First-principles data

1. Nb3V3Mo6Si4 [P1]: r2SCAN computed VBM–CBM gap 0.00 eV
2. GaMg2Ba2 [C2/c], neutral Ga self-interstitial (Ga_{i}), calculated in a cell of 40 atoms: LDA DOS within ~0.4 eV of E_F 0.725 states/eV per atom
3. ZnCaGe [P-6m2], (11-20) face, slab thickness = 8.4 Å: vdW-DF3-opt2 E_vac − E_F 3.83 eV
4. α-MoO3, Zr substitutional on Mo (Zr_{Mo}), doped with 12.5% zirconium: r2SCAN+rVV10 doped-site bond distance d_avg, averaged over the 4 nearest neighbours 2.063 Å, volume change per atom -2.607 %
5. Ca4K2RbCsSb4 [I4mm]: HSE06 density ρ 3.177 g cm⁻³, average nearest-neighbor distance ⟨d_NN⟩ 3.347 Å, a-axis lattice constant 7.618 Å, cell length c 17.00 Å, average distance from Rb to the nearest atom 3.705 Å, average distance from Cs to the nearest atom 3.732 Å
6. Y3AuAl3Si2 [P-62m], (10-10) surface, 6.0 Å film: r2SCAN specific surface energy 1.17 J m-2
7. AlAuS2 [P2/c], (010) face, slab thickness = 7.1 Å: PBEsol electron affinity (EA) 3.89 eV
8. Ru2ZrGe2 [I4/mmm]: AM05 computed VBM–CBM gap 0.00 eV
9. ordered WSe1.5Te0.5 [P-6m2], neutral W-on-Te antisite (W_{Te}), 48-atom supercell, referenced to the pure elements: PET-MAD-S 1.6 (machine-learned potential) (remark: doubtful: it includes the strain energy of another functional's geometry) defect formation energy 3.75 eV
10. Ba4CaSn3O12 [Im-3m], neutral C interstitial, 40-atom cell, from the pure elements: optB88-vdW (remark: doubtful: it includes the strain energy of another functional's geometry) defect formation energy -3.79 eV
11. cubic CaSiO3 perovskite, Y substitutional on Ca (Y_{Ca}), doped with 12.5% yttrium: r2SCAN (remark: doubtful: the cell's symmetry or starting geometry may have kept it from a lower structure) a-axis lattice constant 3.590 Å, doped-site bond distance d_avg, averaged over the 12 nearest neighbours 2.514 Å, volume change per atom 1.651 %
12. Hf8B3C5 [I4/mmm]: PBEsol volume 12.7 Å³/atom